DFT results

compound  space group  theory  remark  result
lithium tin selenide LiSnSe$_2$  I4$_1$/amd, no. 141  linear response in r²SCAN  -  electron-phonon coupling parameter λ$_{el}$-ph 0.71
Ca$_3$BC$_2$  P4$_2$/mnm, no. 136  DFT-PBEsol  -  magnetization M 0.00 μ_B/atom
LuThSe4  P4mm  r²SCAN, from the Fermi surface  -  mean intraband plasma frequency 4.14 eV
hexagonal ZIS  P6$_3$mc, no. 186  a calculation of effective masses (r²SCAN on HSE06+D3's structure, without spin-orbit coupling)  or more  highest hole effective mass in any crystal direction 50 m_0
YSrO$_2$I  Cmcm, no. 63  DFT-HSE06  -  average volume per atom 23.3 Å³/atom
cesium copper sulfide CsCu$_2$S$_2$  Pnnm, no. 58  r²SCAN+rVV10  -  density 4.85 g/cc; cohesive energy of the solid 3.73 eV/atom; density of states at the Fermi level 0.423 per eV per atom
NbTlOCl$_4$  C2, no. 5  r²SCAN+rVV10  -  density 4.53 g/cc; formation energy with respect to competing phases -9 meV atom⁻¹; cohesive energy of the solid 4.26 eV/atom
copper cadmium bromide Cu$_2$CdBr$_4$  I$\bar{4}$, no. 82  DFT-r2SCAN  -  Fröhlich coupling constant for electrons 1.41; E$_b$ of the large electron polaron 22.1 meV; Fröhlich coupling constant for holes 3.69; Fröhlich polaron binding energy for holes 60.3 meV; mean longitudinal optical phonon energy ħω_LO 15 meV; optical dielectric constant entering the Fröhlich polaron model 4.37